Simulation summary

* InS (P6₃/mmc), 2D slab, 1-layer: PET-OMAD-S+D3(BJ) (machine-learned potential) cleavage energy 0.46 J/m²